Simulation summary

Within r2SCAN + SOC, C10H10Br6N2O2U in P-1, no. 2 is found to have an energy separation of the spin-split valence bands of 0.00 meV, a spin-splitting coefficient αVB of 0.00 eV Å, a conduction-band spin splitting of 0.00 meV and a conduction-band spin-splitting constant α of 0.00 eV Å. Within r2SCAN + SOC, PdBaTe in I4_1md, no. 109 is found to have an energy separation of the spin-split valence bands of 5 meV, a conduction-band spin splitting of 0.00 meV and a conduction-band spin-splitting constant α of 0.19 eV Å. Within r2SCAN + SOC, BeRb2Cl4 in P2_1/m, no. 11 is found to have an energy separation of the spin-split valence bands of 0.00 meV, a spin-splitting coefficient αVB of 0.00 eV Å, a conduction-band spin splitting of 0.00 meV and a conduction-band spin-splitting constant α of 0.00 eV Å. Y2NBrCl2 in C2/m, no. 12 was studied in r2SCAN + SOC, where its energy separation of the spin-split valence bands equals 0.00 meV, its spin-splitting coefficient αVB equals 0.00 eV Å, its conduction-band spin splitting equals 0.00 meV and its conduction-band spin-splitting constant α equals 0.00 eV Å. Within r2SCAN + SOC, Bi2Ag3Cs3 in R-3m, no. 166 is found to have an energy separation of the spin-split valence bands of 0.00 meV, a spin-splitting coefficient αVB of 0.00 eV Å, a conduction-band spin splitting of 0.00 meV and a conduction-band spin-splitting constant α of 0.00 eV Å. Within r2SCAN + SOC, SnZrSe4 in Cmc2_1, no. 36 is found to have an energy separation of the spin-split valence bands of 18 meV, a spin-splitting coefficient αVB of 0.21 eV Å and a conduction-band spin splitting of 0.00 meV. Lu4Al2O9 in P21/c was studied in r2SCAN + SOC, where its energy separation of the spin-split valence bands equals 0.00 meV, its spin-splitting coefficient αVB equals 0.00 eV Å, its conduction-band spin splitting equals 0.00 meV and its conduction-band spin-splitting constant α equals 0.00 eV Å. MgSr2O2Cl2 in I4/mmm, no. 139 was studied in r2SCAN + SOC, where its energy separation of the spin-split valence bands equals 0.00 meV, its spin-splitting coefficient αVB equals 0.00 eV Å, its conduction-band spin splitting equals 0.00 meV and its conduction-band spin-splitting constant α equals 0.00 eV Å. Within r2SCAN + SOC, C16H14F2O3S in P1, no. 1 is found to have an energy separation of the spin-split valence bands of 0.00 meV and a conduction-band spin splitting of 0.00 meV. Within r2SCAN + SOC, SnCdCs2Te4 in I-42m, no. 121 is found to have an energy separation of the spin-split valence bands of 0.00 meV, a conduction-band spin splitting of 0.00 meV and a conduction-band spin-splitting constant α of 0.09 eV Å. Within r2SCAN + SOC, Ra2Rb2O3 in C2/m, no. 12 is found to have an energy separation of the spin-split valence bands of 0.00 meV, a spin-splitting coefficient αVB of 0.00 eV Å, a conduction-band spin splitting of 0.00 meV and a conduction-band spin-splitting constant α of 0.00 eV Å. Within r2SCAN + SOC, CeRb3F7 in Cm, no. 8 is found to have an energy separation of the spin-split valence bands of 0.00 meV and a conduction-band spin splitting of 1 meV. Within r2SCAN + SOC, Bi10Ca2O17 in P1, no. 1 is found to have an energy separation of the spin-split valence bands of 11 meV, a spin-splitting coefficient αVB of 0.13 eV Å, a conduction-band spin splitting of 120 meV and a conduction-band spin-splitting constant α of 0.56 eV Å. Rb4P21I in Cmcm, no. 63 was studied in r2SCAN + SOC, where its energy separation of the spin-split valence bands equals 0.00 meV, its spin-splitting coefficient αVB equals 0.00 eV Å, its conduction-band spin splitting equals 0.00 meV and its conduction-band spin-splitting constant α equals 0.00 eV Å. Within r2SCAN + SOC, Sr2Na4SiP4 in Cc, no. 9 is found to have an energy separation of the spin-split valence bands of 14 meV and a conduction-band spin splitting of 0.00 meV. ZnSe3O9 in Cc, no. 9 was studied in r2SCAN + SOC, where its energy separation of the spin-split valence bands equals 7 meV, its conduction-band spin splitting equals 27 meV and its conduction-band spin-splitting constant α equals 0.18 eV Å. MgTe in I4/m, no. 87 was studied in r2SCAN + SOC, where its energy separation of the spin-split valence bands equals 0.00 meV, its spin-splitting coefficient αVB equals 0.00 eV Å, its conduction-band spin splitting equals 0.00 meV and its conduction-band spin-splitting constant α equals 0.00 eV Å. Within r2SCAN + SOC, MgHgSe2 in Cm is found to have an energy separation of the spin-split valence bands of 37 meV, a conduction-band spin splitting of 0.00 meV and a conduction-band spin-splitting constant α of 0.33 eV Å. Within r2SCAN + SOC, C14H10Cl4 in P21 is found to have an energy separation of the spin-split valence bands of 0.00 meV and a conduction-band spin splitting of 0.00 meV. Within r2SCAN + SOC, Ga2CuSe3I in Cm, no. 8 is found to have an energy separation of the spin-split valence bands of 0.00 meV, a spin-splitting coefficient αVB of 0.22 eV Å, a conduction-band spin splitting of 0.00 meV and a conduction-band spin-splitting constant α of 0.13 eV Å. Within r2SCAN + SOC, RbCdAs in P63/mmc is found to have an energy separation of the spin-split valence bands of 0.00 meV, a spin-splitting coefficient αVB of 0.00 eV Å, a conduction-band spin splitting of 0.00 meV and a conduction-band spin-splitting constant α of 0.00 eV Å. Within r2SCAN + SOC, Cs4OCl2 in C2/m, no. 12 is found to have an energy separation of the spin-split valence bands of 0.00 meV, a spin-splitting coefficient αVB of 0.00 eV Å, a conduction-band spin splitting of 0.00 meV and a conduction-band spin-splitting constant α of 0.00 eV Å. Within r2SCAN + SOC, BaCsPSe4 in P2_1/m, no. 11 is found to have an energy separation of the spin-split valence bands of 0.00 meV, a spin-splitting coefficient αVB of 0.00 eV Å, a conduction-band spin splitting of 0.00 meV and a conduction-band spin-splitting constant α of 0.00 eV Å. Within r2SCAN + SOC, Na5CuO2Te in P4/mmm is found to have an energy separation of the spin-split valence bands of 0.00 meV, a spin-splitting coefficient αVB of 0.00 eV Å, a conduction-band spin splitting of 0.00 meV and a conduction-band spin-splitting constant α of 0.00 eV Å.